Calculated properties

DFT (r2SCAN) gives TlBa2Ca3Cu4O11 (Pmm2) a DOS at the Fermi level (SOC included) of 0.15 per eV per atom. DFT (r2SCAN) predicts that monoclinic CsCN$_{5}$ (P2$_{1}$/c) has a band gap pressure coefficient of -29.7 meV/GPa, a calculated slope of E$_{g}$ versus the natural logarithm of volume of 0.57 eV, a calculated rate of change of the minimum vertical gap with the natural logarithm of volume of 0.52 eV and a bulk modulus (K) of 19.3 GPa. DFT (r2SCAN) predicts that IrPtSi2 (Pmc21) has a DOS at the Fermi level (SOC included) of 0.13 per eV per atom and a cohesion energy calculated with SO coupling of 5.96 eV per atom. DFT (r2SCAN) gives orthorhombic TiHf$_{2}$N (Immm) a Drude plasma energy ħΩ_p of 3.62 eV, a root mean square (RMS) electron velocity on the Fermi surface of 4.26 ×10⁵ m/s, a ρλ of 16.6 ×10⁻¹⁶ Ω m², a smallest principal plasma frequency of 2.85 eV, an ω$_{p}$,max of 4.66 eV and a resistivity–mean free path product along the best axis of 9.61 ×10⁻¹⁶ Ω m². r2SCAN+U gives monoclinic PuCeK$_{2}$O$_{4}$ (P2/m) an average Bader charge of K of 0.80 e, an average Bader charge of Ce of 2.01 e, an average Bader charge of Pu of 2.01 e and an average Bader charge of O of -1.41 e. DFT (r2SCAN) gives rhombohedral AmK$_{2}$Te$_{3}$O$_{12}$ (R$\bar{3}$m) an electron effective mass m* of 5.70 mₑ. DFT (r2SCAN) gives monoclinic TaMgLaSrO$_{6}$ (Pc) an average Bader volume per Sr atom of 15.7 Å3, an average Bader volume per La atom of 17.9 Å3, an average Bader volume per Mg atom of 4.5 Å3, an average Bader volume per Ta atom of 8.8 Å3 and an average Bader volume per O atom of 13.4 Å3. hybrid DFT (HSE06) predicts that monoclinic Au$_{3}$Ba$_{6}$IBr$_{2}$ (C2/m) has a calculated VBM–CBM gap of 0.00 eV. DFT (r2SCAN) gives tetragonal Zn$_{2}$Au$_{5}$Sr$_{2}$ (P4/mmm) a Sr 4d partial density of states at the Fermi level per eV per Sr atom of 0.38, an Au 5d partial density of states at the Fermi level per eV per Au atom of 0.040 and a Zn 3d partial density of states at the Fermi level per eV per Zn atom of 0.007. DFT (r2SCAN) gives hexagonal Ga$_{3}$RuSc$_{2}$ (P6$_{3}$/mmc) a Drude plasma energy ħΩ_p of 2.27 eV, a root mean square (RMS) electron velocity on the Fermi surface of 2.30 ×10⁵ m/s, a ρλ of 25.0 ×10⁻¹⁶ Ω m², a smallest principal plasma frequency of 2.17 eV, an ω$_{p}$,max of 2.32 eV and a resistivity–mean free path product along the best axis of 23.3 ×10⁻¹⁶ Ω m². r2SCAN+U shifted to the HSE06 gap predicts that trigonal VCaBaF$_{6}$ (P$\bar{3}$1c) has a long-wavelength limit of the optical refractive index n$_{∞}$ of 1.46, an ε$_{∞}$ of 2.14, an index of refraction at 589 nm of 1.47, a birefringence in the long-wavelength limit of 0.011, a birefringence at a wavelength of 589 nm of 0.012 and an Abbe number V$_{d}$ of 74. DFT (r2SCAN) gives Pb3(SeO3)2I2 (C2/c) a band gap pressure coefficient of -125 meV/GPa, a calculated slope of E$_{g}$ versus the natural logarithm of volume of 2.24 eV, a calculated rate of change of the minimum vertical gap with the natural logarithm of volume of 1.91 eV and a bulk modulus (K) of 17.9 GPa. r2SCAN+rVV10 gives C18H32MnN2O8P2 (P-1) a magnetization of 0.10 T. DFT (r2SCAN) gives rhombohedral Sc$_{4}$MgCaO$_{8}$ (R3m) a Pugh ratio (K/G) of 2.15, a longitudinal sound velocity of 8.27 km/s, a transverse sound velocity of 4.43 km/s, an average sound velocity of 4.95 km/s, a Debye temperature T$_{D}$ of 634 K and an amorphous limit of the lattice thermal conductivity of 1.8 W/m-K. DFT (r2SCAN) predicts that La2MgIn (P4/mmm) has an electric field gradient (EFG) V$_{zz}$ at lanthanum nuclei of 6.39 ×10²¹ V/m², a η of the EFG at La of 0.07, a magnitude of the La quadrupole coupling constant of 31.9 MHz, a highest NQR transition frequency for La of 6.82 MHz, an electric field gradient (EFG) V$_{zz}$ at magnesium nuclei of -0.35 ×10²¹ V/m² and a η of the EFG at Mg of 0.00. DFT (r2SCAN) predicts that yaroshevskite (V$_{4}$Cu$_{9}$O$_{18}$Cl$_{2}$) has a magnetic moment of 0.09 μ_B/atom.